Calculated properties

T′-La₂CuO₄ (space group I4/mmm, #139), substitutional Te on the Cu site, 1 out of 5 by optPBE-vdW (remark: doubtful: the average over energy may be far from the value at the Fermi level itself, and can even change the other way) -> density of states within about 0.4 eV of the Fermi energy 0.185 states/eV per atom
TiNbSi (space group P31m, #157), substitutional W on the Ti site, 1 out of 9 by r²SCAN -> density of states within about 0.4 eV of the Fermi energy 0.756 states/eV per atom
Be₂Y₂SiO₇ (space group P4̄2₁m, #113), (100) surface plane, 10.9 Å thick layer by HISS -> E_vac − E_VBM 7.4 eV
MgHgI₂ (space group R3̄m, #166), (112̄0) surface plane, 8.2 Å thick layer by AM05 (remark: doubtful: the cells may differ in a second way, such as a distortion that only some of them made, so their differences needn't come from the stated change) -> E_vac − E_VBM 4.8 eV
Ti₂Pt₃Zn₂ (space group R3̄m, #166), (0001) surface plane, 6.6 Å thick layer by SevenNet-0 (machine-learned potential) -> surface energy per unit area 0.9 J/m²
Sn₃Si₂ (space group Cm, #8), substitutional Al on the Si site (next to 1 Si and 3 Sn), 1 out of 12 by HSE06 -> substitution energy E_sub 0.1 eV
Au₃Ga₂Al (space group Pmmn, #59), (001) surface plane, 5.2 Å thick layer by r²SCAN -> density of states within about 0.2 eV of the Fermi energy 0.325 states/eV per atom
YScAlInN₄ (space group P2/m, #10) by TASK -> average electron effective mass 0.51 mₑ
La₂RuIrP₂O₂ (space group P4̄m2, #115) by r2SCAN+rVV10 -> density of states within about 0.4 eV of the Fermi energy 0.161 states/eV per atom
TiTaGe (space group I4/mmm, #139) by r²SCAN -> computed band gap E_g 0.0 eV
SrWF₆ (space group C2, #5) by PBEsol (remark: doubtful) -> optical extinction coefficient at a wavelength of 193 nm 1.054
MnRhNiAl (space group F4̄3m, #216), (110) surface plane, 4.1 Å thick layer by r²SCAN -> density of states within about 0.2 eV of the Fermi energy 0.426 states/eV per atom, degree of spin polarisation around E_F 9.86 %, maximum atom-resolved spin moment 3.999 Bohr magnetons
P₂S₃ (space group Pmn2₁, #31), two-dimensional structure, 4-layer slab by r²SCAN -> electron affinity 3.6 eV
RbLiWO₄ (space group I4̄, #82), (100) surface plane, 14.4 Å thick layer by HSE06 -> computed smallest valence-to-conduction band gap at the same k-point 5.848 eV
ZrNiGe (space group P4/nmm) by PBEsol -> B_0 159 GPa
CdZn₃O₄ (space group P4̄3m, #215), substitutional N on the O site, 1 out of 16 by r²SCAN -> net μ_spin per cell 1 Bohr magnetons, maximum atom-resolved spin moment 0.471 Bohr magnetons
Zr4CuGa (space group P4/mcc), (101) surface, 6.1 Å film by PBEsol -> work function 3.7 eV
CsVN₂ (space group Fd3̄m, #227) by vdW-DF-cx -> average electron effective mass 0.21 mₑ
Mg2TiGa (space group P4/mmm) by r²SCAN -> density of states within about 0.4 eV of the Fermi energy 0.527 states/eV per atom
Zn₆S₂Se₃Te (space group P4̄m2, #115), neutral vacant Se site (site 2 of 2), simulation box of 24 atoms by AM05 -> computed widest gap in the density of states around E_F 1.272 eV, computed E_gap (HOMO-LUMO) 1.272 eV
Ga₆N₃P₂As (space group Pm, #6), substitutional Zn on the Ga site (site 4 of 6), 1 out of 12 by HSE06 -> density of states within about 0.4 eV of the Fermi energy 0.059 states/eV per atom
Ti₂W (space group P3̄m1, #164) by r²SCAN -> lattice parameter a 4.490 Å, length of lattice vector c 2.800 Å
Sr2Pt2InSn3 (space group Cm), (010) surface, 8.9 Å film by r²SCAN -> work function 3.8 eV
KB₂SbO₆ (space group R3̄, #148) by r²SCAN -> lattice parameter a 4.886 Å, length of lattice vector c 18.23 Å